[PBE+U] tetragonal Tl2NiMnCl6 (space group P4/mmm, #123): formation energy = -1.25 eV/atom
[r²SCAN+rVV10] rhombohedral K4NaAs2 (space group R-3m, #166): formation energy = -0.47 eV/atom
[PBE] monoclinic Na4Be7P6 (space group C2, #5): formation energy = -0.36 eV/atom
[PBE] TiBeB (space group Cmcm): formation energy = -0.19 eV/atom
[r2SCAN] SrWO4 (space group I41/amd): formation energy = -2.84 eV/atom; vs observed: SrWO4 (I41/a): formation enthalpy = -393 kcal/mol, or -2.84 eV/atom (298 K)
[r²SCAN+rVV10] monoclinic K2Ni4GeP3 (space group Pm, #6): formation energy = -0.50 eV/atom
[r2SCAN] cubic RbKSiF6 (space group F-43m, #216): formation energy = -3.41 eV/atom
[r2SCAN] hexagonal ZrGa3 (space group P6_3/mmc, #194): formation energy = -0.39 eV/atom